Calculated properties

* NpTeCl (space group Pmmn): HSE06 hybrid DFT calculated electronic band gap 2.07 eV